When the pre-reaction complex of the gas-phase ligand exchange HfHCl3 + AlH3 → HfH2Cl2 + AlH2Cl (singlet) is calculated with ωB97X-D3(BJ), the molar entropy at 298 K and 1 bar referenced to the isolated reactants is -159.3 J/(mol K), the internuclear distance R(Hf–Al) of the additional bond between the two reactant fragments is 2.64 Å, the Hf-Al Mayer bond order (extra bond between the reactants) is 0.57, the internuclear distance R(Hf–H) of the additional bond between the two reactant fragments is 2.10 Å, the Hf-H Mayer bond order (extra bond between the reactants) is 0.35 and the internuclear distance R(H–Al) of the additional bond between the two reactant fragments is 1.66 Å.